DFT results

Task: estimate the DD-RSH-CAM result for F on Te's site in KAgHfTe2Se (P21/m) (site 2e at 0.78 0.25 0.06).
Answer: transition level above valence band (+1/0) 0.76 eV and transition level below conduction band (+1/0) 0.03 eV

Task: estimate the hybrid DFT (HSE06) result for Sn incorporated on the Bi sublattice ($\mathrm{Sn_{Bi}}$) in tetradymite-type Bi$_2$Te$_2$Se (R-3m) (remark: further charges may be stable).
Answer: transition level above valence band (+1/-1) 0.28 eV and transition level below conduction band (+1/-1) 0.42 eV

Q: What does hybrid DFT (HSE06) give for the H interstitial ($\mathrm{H_{i}}$) in strontium phosphide (Sr$_3$P$_{14}$) (P2$_1$/c)?
A: The transition level above valence band (+1/-1) is 1.71 eV and the transition level below conduction band (+1/-1) is 0.83 eV.

Q: What does hybrid DFT (HSE06) give for a Se antisite on the Cd site ($\mathrm{Se_{Cd}}$) in magnesium cadmium selenide (MgCd$_4$Se$_5$) (I-4)?
A: The transition level above valence band (+2/+1) is 0.31 eV, the transition level below conduction band (+2/+1) is 1.63 eV, the transition level above valence band (+1/0) is 0.59 eV, the transition level below conduction band (+1/0) is 1.34 eV, the transition level above valence band (0/-1) is 1.78 eV and the transition level below conduction band (0/-1) is 0.16 eV.

Q: What does r2SCAN+rVV10 with HSE06 band edges give for Y on Zn's site in Y2ZnSe4 (Fd-3m)?
A: The transition level above valence band (+1/0) is 1.04 eV and the transition level below conduction band (+1/0) is 0.01 eV.

Q: What does DD-RSH-CAM give for F on O's site in alpha-PbO (P4/nmm) (remark: further charges may be stable)?
A: The transition level above valence band (+1/0) is 2.35 eV and the transition level below conduction band (+1/0) is 0.02 eV.

Q: What does hybrid DFT (HSE06) give for Si vacancy in Cu2ZnSiTe2S2 (C2)?
A: The transition level above valence band (+2/+1) is 0.36 eV, the transition level below conduction band (+2/+1) is 1.42 eV, the transition level above valence band (-1/-2) is 0.81 eV, the transition level below conduction band (-1/-2) is 0.97 eV, the transition level above valence band (-2/-3) is 1.37 eV and the transition level below conduction band (-2/-3) is 0.40 eV.

Q: What does PBE0 give for Ge on Al's site next to Li on Al's site in wurtzite AlN (P63mc) (remark: at or just beyond a band edge in HSE06)?
A: The transition level above valence band (-1/-3) is 6.04 eV and the transition level below conduction band (-1/-3) is 0.28 eV.

Q: What does r2SCAN with HSE06 band edges give for N incorporated on the O sublattice ($\mathrm{N_{O}}$) in strontium zinc oxide (Sr$_2$ZnO$_3$) (Pnma) (Wyckoff site 4c, atomic coordinates 0.02, 0.25, 0.4)?
A: The transition level above valence band (0/-1) is 2.24 eV and the transition level below conduction band (0/-1) is 2.05 eV.

Task: estimate the r2SCAN with HSE06 band edges result for N on As's site in Hf2RhIrAs2 (Pm) (site 1b at 0.12 0.5 0.88).
Answer: transition level above valence band (0/-1) 0.21 eV and transition level below conduction band (0/-1) 0.35 eV

Q: What does hybrid DFT (HSE06) give for Al on Si's site next to interstitial K in alpha-quartz SiO2 (P3221) (remark: the host may rearrange around Al_Si–K_i(-2); some electrons of Al_Si–K_i(-2) may be the host's own)?
A: The transition level above valence band (0/-2) is 7.21 eV and the transition level below conduction band (0/-2) is 0.57 eV.

Q: What does r2SCAN with HSE06 band edges give for F on O's site in Zr(PO4)F (C2/c) (site 8f at 0.16 0.01 0.41)?
A: The transition level above valence band (+1/-1) is 4.48 eV and the transition level below conduction band (+1/-1) is 1.65 eV.